First-principles data

r2SCAN gives La₅Pt₂(001) surface (C2/c, #15) (10.8 Å film) a density of states within about 0.2 eV of the Fermi energy of 1.220 states/eV per atom.
TM predicts that cubic Mo₄GaS₈ has a near-EF spin polarization of -17.24 % and a highest spin moment of any atom of 0.206 Bohr magnetons.
HSE06 predicts that the (100) surface of PtCuAl4 (C2/m) (13.4 Å film) has a density of states within about 0.2 eV of the Fermi energy of 0.332 states/eV per atom.
PBEsol+D3(BJ) gives cesium magnesium bromide(101̄0) surface (P6₃/mmc, #194) (6.5 Å film) a valence band maximum below the vacuum level of 5.63 eV.
PBEsol gives FePt₄Pd(101) surface (P4/mmm, #123) (10.6 Å film) a net spin moment of 0.62 μB per atom.
OFR2 gives Nb3Te4 (P63/m) a density of states within about 0.4 eV of the Fermi energy of 0.460 states/eV per atom.
rVV10 gives a two-dimensional (2D) nanosheet of BiSbSeTe₂ (R3̄m, #166) (2 layers) a hole effective mass mh* harmonically averaged over directions of 0.232 mₑ.
EAM (force field) predicts that FeCu₂Al₄ (I4/mmm, #139) has a V/N of 15.4 Å³ per atom.